Q: What does hybrid DFT (HSE06) give for a Ge dangling bond (backed by two Si and one Ge) with added OH near the interface of SiO2 on relaxed Si0.5Ge0.5(001) (in the Si0.5Ge0.5, 0.5 Å away from interface 2) (remark: one site in one model; the site was built around H, so may be tight; a lower structure may be missing; not checked against measurements)?
A: The binding energy (positive if bound) relative to a free OH radical (charge 0 before and after) is 3.72 eV, the binding energy (positive if bound) relative to a free OH radical (Fermi level at the VBM of Si0.5Ge0.5) is 3.72 eV, the binding energy (positive if bound) relative to a free OH radical (Fermi level at mid-gap of Si0.5Ge0.5) is 3.40 eV and the binding energy (positive if bound) relative to a free OH radical (Fermi level at the CBM of Si0.5Ge0.5) is 2.93 eV.

Task: estimate the HISS result for an As dangling bond (backed by two Ga and one Al) with added OH near the interface of Al2O3 on As-terminated GaAs(001) (1.0 Å into GaAs from its As-terminated (001) underside, which forms interface 2 with Al2O3) (remark: one site in one model; the site was built around H, so may be tight; a lower structure may be missing; the passivant also bonds to other atoms; not checked against measurements).
Answer: binding energy (positive if bound) relative to a free OH radical (Fermi level at the VBM of GaAs) 2.33 eV, binding energy (positive if bound) relative to a free OH radical (Fermi level at mid-gap of GaAs) 3.14 eV and binding energy (positive if bound) relative to a free OH radical (Fermi level at the CBM of GaAs) 3.23 eV

Q: What does DFT (r2SCAN) give for a Ga dangling bond (backed by three N) with added OH near the interface of Si3N4 on the polar faces of Al0.25Ga0.75N (0.6 Å into the Al0.25Ga0.75N from interface 1, the metal face, (0001), of Al0.25Ga0.75N against Si3N4) (remark: one site in one model; the site was built around H, so may be tight; a lower structure may be missing; the passivant also bonds to other atoms; its depth differs with its charge; not checked against measurements)?
A: The binding energy (positive if bound) relative to a free OH radical (charge 0 before and after) is 5.51 eV and the binding energy (positive if bound) relative to a free OH radical (Fermi level at mid-gap of Al0.25Ga0.75N) is 4.77 eV.

Q: What does hybrid DFT (HSE06) give for a Si dangling bond (backed by two Si and one Ge, a centre of the Pb family) with added OH near the interface of SiO2 on Si0.75Ge0.25(001) strained to Si (0.9 Å into the Si0.75Ge0.25 from interface 1) (remark: one site in one model; the site was built around H, so may be tight; a lower structure may be missing; includes a wider rearrangement of the stack; not checked against measurements)?
A: The binding energy (positive if bound) relative to a free OH radical (charge 0 before and after) is 4.91 eV, the binding energy (positive if bound) relative to a free OH radical (Fermi level at the VBM of Si0.75Ge0.25) is 4.91 eV, the binding energy (positive if bound) relative to a free OH radical (Fermi level at mid-gap of Si0.75Ge0.25) is 4.91 eV and the binding energy (positive if bound) relative to a free OH radical (Fermi level at the CBM of Si0.75Ge0.25) is 4.56 eV.